Cd₂Zn₂S₃Se (space group P3m1), biaxial ε_∥ = +1.5%, (0001) plane / r2SCAN+rVV10 / E_strain: 3.506 meV atom⁻¹ / average of the two in-plane principal stresses (tension taken as positive): 1.606 GPa
HfVSiGe (space group Cm) / DFT (PBEsol) / volume per atom: 15.4 Å^3/atom
PbSi₃ (space group P3m1) / PET-MAD-S 1.6 (machine-learned potential) (remark: without LO-TO splitting) / highest phonon wavenumber at q = 0 (without LO–TO splitting): 456 cm-1
Ti₄C₃N (space group Pm-3m), biaxial ε_∥ = -1.6%, (001) plane / GFN1-xTB (tight binding) / volume per atom: 9.5 Å^3/atom